compound; symmetry; case; method; remark; ⁹³Nb isotropic hyperfine coupling constant [MHz]
monoclinic ZrO2; P2_1/c, #14; Mg-Nb pair (Mg(Zr)–Nb(Zr)), charge -2, spin 1/2, about C1 symmetry, nucleus: Nb with 7 O at 1.99 to 2.28 Å, part of the defect and with the most spin; HSE06; "transition-metal guests' couplings missed their lab check; much of the isotropic part may be the PAW potential's error; the PAW potential put a test molecule's isotropic part far off; the orbital term is left out, and may be large"; -245
m-HfO2; -; Al-Nb pair (Al(Hf)–Nb(Hf)), charge -1, spin 1/2, about C1 symmetry, nucleus: Nb with 7 O at 2.02 to 2.25 Å, part of the defect and with the most spin; r2SCAN on HSE06 geometries; "transition-metal guests' couplings missed their lab check; much of the isotropic part may be the PAW potential's error; the PAW potential put a test molecule's isotropic part far off; the orbital term is left out, and may be large; in a test radical the isotropic part was over 25% off the all-electron value"; -270